Calculations on substitutional antimony on the calcium site (Sb_Ca) in a sheet of AtCaF (1/8 substitution) with HSE (remark: doubtful) yield an ionization potential of 5.31 eV. With r²SCAN, we obtain for the (100) GeSi5VW2 surface (#42) (film thickness 4.5 Å) a surface energy σ of 2.12 J m⁻².